{"formula": "α-quartz SiO2", "case": "Hf-Sn pair (Hf_Si–Sn_Si), charge +1, spin 1/2, about C1 symmetry, nucleus: Si with 4 O at 1.61 to 1.62 Å, 4.74 Å from the atom with the most spin", "xc": "r²SCAN on HSE06 geometries", "remark": "the isotropic part lacks core polarization", "isotropic HFCC of ²⁹Si [MHz]": 0.74, "²⁹Si anisotropic HFCC A_aniso (A∥ = A_iso + 2A_aniso) [MHz]": -0.09}
{"formula": "Ge", "sg": "Fd-3m", "case": "cleavage on the (111) plane, cut between atomic planes 2.46 Å apart, reconstructed in a cell of 4.02 × 6.96 Å", "xc": "r²SCAN+rVV10 on r²SCAN geometries", "remark": "not checked against measurements", "work of cleavage into two relaxed surfaces with the energetically most favourable structure found at the r2SCAN level [J/m2]": 2.53}